[r2SCAN] an interstitial O2 molecule in amorphous In-Ga-Zn oxide (In:Ga:Zn = 1:2:1), charge 0, as a triplet O2 molecule, with O bonded to no metal, and O bonded to no metal (remark: a learned potential made the glass): O-O bond length = 1.213 Å, highest harmonic wavenumber of the defect's atoms, with the host held = 1528 cm-1, mean Bader charge of that O = -0.07 e
[r²SCAN on r²SCAN+rVV10 geometries] bare Mo(110), C atom (in C4H10Ga; bonded to 3 H and C; C-C 1.53 Å) of reacted GaEt3 (split into C4H10Ga (on Mo) and C2H5 (on Mo)), coverage 0.89 per nm² (remark: other products may be lower; a charge-transfer final state, so the main line may lie higher): Bader charge of C (with the core hole, counting its charge) = -1.08 e, adsorbate's gain of Bader electrons with the core hole (which overstates the charge transfer) = 0.62
[r²SCAN+rVV10] (100) face of MgO with no preadsorbed species, etch step *OH + *OH → *O + H2O(g) (H2O forming from OH and a neighbouring OH; once the site has reacted with 2 HCl), 1.41 nm² surface cell (remark: the saddle covers only a later part of the step): change in the cell's outward dipole (at the transition state, from the surface before the step) = 0.01 e Å
[transition-state theory on optB88-vdW//r²SCAN+rVV10] bare (100)-oriented Ge surface reconstructed into a p(2×2) pattern of tilted dimers, reaction SiHCl3 → SiHCl2* + Cl*, supercell area 1.28 nm², p_gas = 10 Pa (remark: r2SCAN+rVV10 missed its lab check on sticking probabilities; a lower path may exist): Arrhenius activation energy of the reaction from the adsorbed state (250 °C) = 0.46 eV, log10 of the rate constant of the reaction from the adsorbed state in s⁻¹ (250 °C) = 7.7, log10 of the reverse rate constant in s⁻¹ (250 °C) = -1.6, log10 of the forward rate per site in s⁻¹, ignoring the reverse reaction (250 °C) = 0.0
[optB88-vdW//rev-vdW-DF2] Mo3Si (trimolybdenum silicide) [Pm-3n], (210) facet, outer planes as cut: Si/Mo/Mo4Si/Mo at depths of 0.0/0.5/1.1/1.6 Å (remark: not checked against measurements): surface energy (at mid-range chemical potentials) = 2.6 J/m²
[HSE06 ΔSCF on r²SCAN geometries] InGaZnO4 with an amorphous structure, O atom (neighbours In at 2.08 Å (which has 5 O), In at 2.11 Å (5 O), In at 2.14 Å (6 O)), defect-free quenched configuration #4 (remark: not checked against measurements; a learned potential made the glass): core-level O 1s binding-energy shift (relative to its element's mean in the defect-free film) = -0.61 eV
[HSE06 on r²SCAN+rVV10 geometries] polar orthorhombic (Pca21) HfO2 with Al on 6.25% of the cation sites and compensating vacancies on 1.56% of the O sites, (001) film at -1% biaxial strain, one quasi-random Hf30Al2O63 cell, uniform polarization reversal through the tetragonal structure (remark: the tetragonal structure is distorted): calculated band gap (at the transition state) = 5.5 eV
[r2SCAN] α-quartz silica [P3221], tin–magnesium defect pair (Sn_Si–Mg_Si), net magnetization 0 μB (q = 0), 1 μB (q = -1) (remark: it has rearranged away from the named sites; a lower electronic state was found; such values missed their lab check): relaxation energy (charge 0, from the geometry of charge -1) = 2.18 eV, relaxation energy (charge -1, from the geometry of charge 0) = 3.71 eV
[PBEsol on rescaled r²SCAN geometries] Cu (copper) [Fm-3m], (111) cleavage through a layer of interstitial H, hydrogen sheet concentration 18.09/nm², equivalent to 1 in each primitive planar cell, neutral supercell, split at an interlayer distance of 2.06 Å: change in the relaxed work of separation per H atom (its segregation energy from the crystal to the new surface, negative if it embrittles) = -0.57 eV, relative change in the relaxed work of separation (from the pure crystal's) = -50.8 %
[ωB97M-V//ωB97X-D3(BJ)] gas-phase dissociation TaCl3(NMe2)⁺ → TaCl2(NMe2) + Cl⁺ (remark: not checked against measurements; a ground state's spin is unsure; spin-contaminated): dissociation energy at 0 K = 11.04 eV
[r2SCAN] amorphous In-Ga mixed oxide with a molar In-to-Ga ratio of 2:1, In atom (bonded to 6 O; 3.83 Å from the defect) at interstitial H (charge -1; as H on metal; nearest metals Ga at 1.8 Å, In at 1.8 Å, In at 2.9 Å, Ga at 3.0 Å and Ga at 3.3 Å) (remark: such values missed their lab check, which had only other elements; a learned potential made the glass; usually not the lowest form at this charge): quadrupole coupling C_Q of ¹¹⁵In = 103 MHz, field-gradient asymmetry η = 0.15
[optB88-vdW//rev-vdW-DF2] an adlayer of atomic F on Si/Ti-terminated Ti5Si3(0001), 1.44 nm² cell (remark: not checked against measurements; its magnetic state may differ from rev-vdW-DF2's): mean formation energy per adsorbate (4.2 per nm², against F2(g)) = -4.83 eV, mean formation energy per adsorbate (6.3 per nm², against F2(g)) = -4.59 eV, mean formation energy per adsorbate (8.3 per nm², against F2(g)) = -4.39 eV
[r2SCAN] BaRh3Pb6 [Cmcm], DFT-r2SCAN optimised structure, c_0 < a_0 < b_0: ballistic conductance per area (across the (001) plane) = 0.424 ×10¹⁵ S/m², ballistic conductance per area (across the (100) plane) = 0.271 ×10¹⁵ S/m², ballistic conductance per area (across the (010) plane) = 0.101 ×10¹⁵ S/m², ballistic conductance per area (across the (110) plane) = 0.263 ×10¹⁵ S/m², ballistic conductance per area (across the (101) plane) = 0.395 ×10¹⁵ S/m², ballistic conductance per area (across the (011) plane) = 0.419 ×10¹⁵ S/m²
[HSE06] hydrogen interstitial (H_i) in a-In-Ga-Zn-O with In:Ga:Zn = 2:1:2, number of atoms: 161, sample index: 2, Fermi level: CBM, reference: ½H2 (remark: a learned potential made the glass; not checked against measurements; includes a lasting rearrangement of the glass): formation energy at the most stable site (charge -1, as a hydroxyl beside two trapped electrons) = 0.31 eV
[r2SCAN] HfO2 (polar orthorhombic, Pca2_1) with Ce on 6.25% of cation sites, dopants filling adjacent cation planes in turn, the planes perpendicular to the orthorhombic c axis of the polar phase, no applied stress, Hf30Ce2O64 supercell, polarization reversed uniformly by way of the tetragonal phase (remark: not checked against measurements): switching barrier = 68.3 meV per formula unit, energy of the reversed state relative to the start, with the dopants left in place = 0.0 meV per formula unit, spontaneous polarization (half the charge switched along c) = 49.6 μC/cm²
[LAK + Boltzmann transport with a constant mean free path] Zr3As2 [Pnma], structure optimized with r2SCAN, axes chosen so that a > c > b (remark: the same calculation in r2SCAN missed its lab check; a component's sign depends on the scattering that is assumed): ordinary weak-field Hall coefficient at 295 K (negative if electron-like) (field along a) = 0.681 ×10⁻¹⁰ m³/C, ordinary weak-field Hall coefficient at 295 K (negative if electron-like) (field along b) = -17.9 ×10⁻¹⁰ m³/C, ordinary weak-field Hall coefficient at 295 K (negative if electron-like) (field along c) = 8.14 ×10⁻¹⁰ m³/C, ordinary weak-field Hall coefficient at 295 K (negative if electron-like) (averaged over directions) = -3.02 ×10⁻¹⁰ m³/C
[r²SCAN ΔSCF] amorphous 2:1:1 indium-gallium-zinc oxide, Zn atom (neighbours O at 1.92, 1.94 and 2.22 Å; H at 1.62 Å; nearest metal Ga at 3.29 Å; 1.62 Å from the defect) at interstitial H (charge -1; as H on metal; nearest metals Zn at 1.6 Å, Ga at 1.8 Å, In at 3.0 Å, In at 3.2 Å and Zn at 3.3 Å) (remark: not checked against measurements; a learned potential made the glass; usually not the lowest form at this charge; without the cell's charged background, about 0.2 eV higher per unit of positive charge): core-level Zn 2p binding-energy shift (relative to its element's mean in the defect-free film) = -0.09 eV
[rev-vdW-DF2 on r²SCAN+rVV10 geometries] amorphous SiBCN with 8 at.% H (Si28B24N54C8H10 model), reaction B-C + NH3 → B-NH2 + H-C of one molecule with one B-C bond, bond with the minimum transition-state energy among those sampled (remark: barely checked against measurements; the glass is a bond-switching model; this glass's gap and easiest reactions may be those of defects; probably about 0.2 eV too low, to judge by coupled cluster on molecules): activation barrier (from the molecule's lowest state beside the bond) = 1.24 eV
[DD-PBE0 on r²SCAN geometries] excess Mg atom dissolved in methylated organosilicate (SiCOH), one –CH3 per Si, charge: +2, configurational average over supercells (remark: not checked against measurements; the glass is a bond-switching model): barrier to migrate 10 Å from its lowest site = 2.21 eV
[HSE06 + Boltzmann transport with a constant mean free path] PtPb4 [P4/nbm], r2SCAN-relaxed structure (remark: not checked against measurements): transverse orbital magnetoresistance Δρ/ρ (averaged over three axes, with field times mean free path at 100 T nm) = 5.6 %, transverse orbital magnetoresistance Δρ/ρ (averaged over three axes, with field times mean free path at 1000 T nm) = 100 %, longitudinal orbital magnetoresistance Δρ/ρ (averaged over three axes, with field times mean free path at 100 T nm) = 3.1 %, longitudinal orbital magnetoresistance Δρ/ρ (averaged over three axes, with field times mean free path at 1000 T nm) = 36 %
[RPBE//rev-vdW-DF2] adsorbed layer of Cl atoms on Al/Ni-terminated NiAl(110), surface cell area 0.94 nm² (remark: not checked against measurements): mean formation energy per adsorbate (1.1 per nm², against Cl2(g)) = -1.48 eV, mean formation energy per adsorbate (6.4 per nm², against Cl2(g)) = -1.57 eV, mean formation energy per adsorbate (8.5 per nm², against Cl2(g)) = -1.56 eV, mean formation energy per adsorbate (9.6 per nm², against Cl2(g)) = -1.43 eV, mean formation energy per adsorbate (10.7 per nm², against Cl2(g)) = -1.24 eV, mean formation energy per adsorbate (12.8 per nm², against Cl2(g)) = -0.82 eV
[r²SCAN ΔSCF on r²SCAN+rVV10 geometries] bare (0001)-oriented ruthenium surface, C atom (bonded to H and 2 C; one of 3 alike) of intact adsorbed benzene, at a coverage of 0.99/nm² (remark: its lab check passed, but had no case like this): core-level C 1s binding energy (from the Fermi level, calibrated to one measured line) = 284.52 eV
[rev-vdW-DF2] C2 on Si-terminated CoSi2(111) (remark: this method missed its lab check): formation energy (against CH4(g) and H2(g)) = 4.11 eV
[CCSD(T)//ωB97X-D3(BJ)] gaseous Ti(OH)4, name: tetrahydroxotitanium (remark: not checked against measurements): vertical ionization energy = 11.48 eV, adiabatic ionization energy = 10.42 eV, adiabatic electron affinity = 0.36 eV, anion vertical detachment energy = 1.23 eV